Calculated properties

HSE06 gives NaLiWO₄ (space group R3) (remark: doubtful: it includes the strain energy of another functional's geometry) an energy of mixing from Li2WO4 and Na2WO4 in the R-3 structure of 1.620 meV/atom.